Computed values

According to VASP (PBEsol with hybrid band edges), 3C-SiC, doped with 10^18.3 cm⁻³ Al, grown at 1200 °C with anion share 0.9 has a log₁₀(p/cm⁻³) of 18.18, an acceptor level E_A of 0.0839 eV, a base-10 logarithm of the compensating charge per cubic centimeter of 14.58 and a chemical-potential supersaturation of -0.0872 eV.
At the VASP (PBE) level, the AlGaP2/GaInAs2 heterostructure with a cation-first interface and −1% strain in GaInAs2 (remark: positive if it keeps its carrier in the second material) shows a valence-band lineup of 0.389 eV and a conduction band edge offset of 0.522 eV.
According to r2SCAN meta-GGA, rhombohedral magnesium orthoborate (Mg3(BO3)2) (R-3c) has a formation enthalpy of -2.7 eV per atom.
At the DFT-LDA level, hexagonal Sn5Ir6B2 (P-62m) shows a total magnetic moment per atom of 0.0 μB per atom.